r2SCAN meta-GGA predicts that orthorhombic LuRhGe (Pnma, orthorhombic) has an electrons per atom (filled shells, Lu 5d) of 2.1, a band centre from the Fermi level (filled shells, Lu 5d) of -2.88 eV, an electrons per atom (filled shells, Lu 4f) of 14, a band centre from the Fermi level (filled shells, Lu 4f) of -4.81 eV, an electrons per atom (filled shells, Rh 4d) of 8.3 and a band centre from the Fermi level (filled shells, Rh 4d) of -2.81 eV.

r2SCAN meta-GGA gives rhombohedral ZrMo6S8 (R-3, rhombohedral) an electrons per atom (filled shells, Zr 4d) of 2.6, an electrons per atom (filled shells, Mo 4d) of 5.2, a band centre from the valence band top (filled shells, Mo 4d) of -2.84 eV, an electrons per atom (filled shells, S 3p) of 4.5 and a band centre from the valence band top (filled shells, S 3p) of -4.29 eV.

r2SCAN meta-GGA gives orthorhombic NiCu3Ga (Cmcm, orthorhombic) an electrons per atom (filled shells, Ga 4p) of 2.7 and a band centre from the Fermi level (filled shells, Ga 4p) of -4.06 eV.

r²SCAN+rVV10 gives trigonal La2Ir (P-3m1, trigonal) an electrons per atom (filled shells, La 5d) of 2.0, a band centre from the Fermi level (filled shells, La 5d) of -2.19 eV, an electrons per atom (filled shells, La 4f) of 0.2, a band centre from the Fermi level (filled shells, La 4f) of -2.44 eV, an electrons per atom (filled shells, Ir 5d) of 8.0 and a band centre from the Fermi level (filled shells, Ir 5d) of -2.86 eV.

r2SCAN meta-GGA predicts that trigonal ordered Hf0.75Zr0.25Al2 (P3m1, trigonal) has an electrons per atom (filled shells, Hf 5d) of 3.2, a band centre from the Fermi level (filled shells, Hf 5d) of -1.94 eV, an electrons per atom (filled shells, Zr 4d) of 3.2, a band centre from the Fermi level (filled shells, Zr 4d) of -1.81 eV, an electrons per atom (filled shells, Al 3p) of 2.3 and a band centre from the Fermi level (filled shells, Al 3p) of -3.94 eV.

r2SCAN meta-GGA gives monoclinic WRh4Ir2 (C2/m, monoclinic) an electrons per atom (filled shells, W 5d) of 4.7, a band centre from the Fermi level (filled shells, W 5d) of -3.65 eV, an electrons per atom (filled shells, Rh 4d) of 8.2, a band centre from the Fermi level (filled shells, Rh 4d) of -3.09 eV, an electrons per atom (filled shells, Ir 5d) of 7.8 and a band centre from the Fermi level (filled shells, Ir 5d) of -3.68 eV.

r²SCAN+rVV10 predicts that tetragonal CaFeB (P4/nmm, tetragonal) has an electrons per atom (filled shells, Fe 3d) of 6.9, a band centre from the Fermi level (filled shells, Fe 3d) of -2.44 eV, an electrons per atom (filled shells, B 2p) of 2.8 and a band centre from the Fermi level (filled shells, B 2p) of -3.19 eV.

r²SCAN+rVV10 gives rhombohedral UOSeBr (R3m, rhombohedral) an electrons per atom (filled shells, U 6d) of 1.9, a band centre from the valence band top (filled shells, U 6d) of -3.93 eV, an electrons per atom (filled shells, U 5f) of 2.7, a band centre from the valence band top (filled shells, U 5f) of -1.34 eV, an electrons per atom (filled shells, O 2p) of 4.5 and a band centre from the valence band top (filled shells, O 2p) of -4.52 eV.

r2SCAN meta-GGA predicts that SrPdZnGe2 (I-4m2) has an electrons per atom (filled shells, Pd 4d) of 9.4, a band centre from the Fermi level (filled shells, Pd 4d) of -3.20 eV, an electrons per atom (filled shells, Zn 3d) of 10, a band centre from the Fermi level (filled shells, Zn 3d) of -7.56 eV, an electrons per atom (filled shells, Ge 4s) of 1.6 and a band centre from the Fermi level (filled shells, Ge 4s) of -8.73 eV.

r²SCAN+rVV10 gives monoclinic Cu2MnSnTe2Se2 (C2, monoclinic) an electrons per atom (filled shells, Cu 3d) of 9.8, a band centre from the valence band top (filled shells, Cu 3d) of -2.15 eV, an electrons per atom (filled shells, Mn 3d) of 5.3, a band centre from the valence band top (filled shells, Mn 3d) of -3.50 eV, an electrons per atom (filled shells, Sn 5s) of 1.4 and a band centre from the valence band top (filled shells, Sn 5s) of -8.31 eV.

r2SCAN meta-GGA gives rhombohedral Ag2FeSn3Se8 (R-3m, rhombohedral) an electrons per atom (filled shells, Ag 4d) of 9.8, a band centre from the Fermi level (filled shells, Ag 4d) of -3.79 eV, an electrons per atom (filled shells, Fe 3d) of 6.3, a band centre from the Fermi level (filled shells, Fe 3d) of -3.39 eV, an electrons per atom (filled shells, Sn 5s) of 1.3 and a band centre from the Fermi level (filled shells, Sn 5s) of -8.02 eV.

r²SCAN+rVV10 gives LaBiSe3 (Pnma) an electrons per atom (filled shells, La 5d) of 1.8, an electrons per atom (filled shells, La 4f) of 0.2, a band centre from the valence band top (filled shells, La 4f) of -1.55 eV, an electrons per atom (filled shells, Bi 6s) of 2.0, a band centre from the valence band top (filled shells, Bi 6s) of -10.27 eV and an electrons per atom (filled shells, Bi 6p) of 2.2.